Computed values

Q: What does DFT-HSE06 give for Mo2O2ICl7 (space group P1) (+1.5% biaxial strain in the (100) plane, other dimensions held)?
A: The calculated Eg (direct) is 1.300 eV.

Task: estimate the DFT (LDA) result for Sn3SbO4F3 (space group R3).
Answer: calculated Eg (direct) 2.864 eV

Q: What does HLE16 give for C6Cl2N2S4 (space group #14) (-1.2% (001) biaxial strain)?
A: The calculated Eg (direct) is 1.154 eV.

Q: What does DFT-HSE06 give for In2TiF6 (space group P-3m1) (+1.6% uniaxial strain along [1-100])?
A: The calculated Eg (direct) is 3.989 eV, the elastic strain energy is -0.244 meV atom⁻¹ and the uniaxial stress (+ tensile, − compressive) is -0.218 GPa.

Q: What does HSE06+D3 give for Zr3TiS8 (space group R-3m)?
A: The calculated Eg (direct) is 1.341 eV.

Q: What does DFT-HSE06 give for ZnPb2MgTe4 (space group #82)?
A: The calculated Eg (direct) is 2.085 eV and the hole eff. mass (directional harmonic avg.) is 0.583 mₑ.

Q: What does DFT-HSE06 give for AlB4N5 (space group #119)?
A: The calculated Eg (direct) is 5.093 eV.

Q: What does DD-RSH-CAM give for rhombohedral KNbO3 (space group R3m) (-3% biaxial strain in the (11-20) plane)?
A: The calculated Eg (direct) is 5.551 eV.

Task: estimate the DFT-HSE06 result for Cs2SrSnGeSe4 (space group Cm).
Answer: calculated Eg (direct) 1.583 eV

Task: estimate the PBE0 result for K2Se5 (space group C2/m).
Answer: calculated Eg (direct) 2.523 eV

Q: What does DFT-HSE06 give for Ag2B2S2TeSe (space group C2)?
A: The calculated Eg (direct) is 2.290 eV.

Q: What does r²SCAN+rVV10 give for PtHf3Se8 (space group #164)?
A: The calculated Eg (direct) is 1.276 eV.

Q: What does v2-sregTM give for cinnabar CdTe (space group P3121) (+4.5% shear strain between [11-20] and [1-100])?
A: The calculated Eg (direct) is 0.690 eV.
In experiments on unstrained CdTe (F-43m), the band gap is 1.56 eV (0 K).

Q: What does DFT-r2SCAN give for Al7GaP2As6 (space group #6)?
A: The calculated Eg (direct) is 1.775 eV.

Task: estimate the DFT-PBEsol result for AlGa2P3 (space group #8) (external pressure of 1 GPa).
Answer: calculated Eg (direct) 1.480 eV

Q: What does vdW-DF-cx give for ZnCdSr2O2S2 (space group #156)?
A: The calculated Eg (direct) is 2.024 eV.